First-principles data

With r2SCAN, we obtain for PbCd4Se5 (space group Imm2) an atomic volume of 31 A^3/atom.

With PET-MAD-S 1.6+D3(BJ) (machine-learned potential), we obtain for ordered Ga0.5Al0.5P0.5Sb0.5 (space group P-4m2) an atomic volume of 24 A^3/atom.

With BEEF-vdW, we obtain for LiAlSe2 (space group R-3m) an atomic volume of 19 A^3/atom.

With MACE-MPA-0 (machine-learned potential), we obtain for CaY2Cu2Au (space group I4mm) an atomic volume of 23 A^3/atom.

Calculations on K2HgSe (space group Fm-3m) with vdW-DF yield an atomic volume of 33 A^3/atom.

Calculations on BeAg2I4 (space group I-42m) with r2SCAN yield an atomic volume of 35 A^3/atom.

With r2SCAN, we obtain for PdCo8 (space group I4/mmm) ((001) in-plane biaxial strain of +1%) an atomic volume of 11 A^3/atom.

Calculations on KLi2F3 (space group Immm) with PET-MAD-S 1.6+D3(BJ) (machine-learned potential) yield an atomic volume of 11 A^3/atom.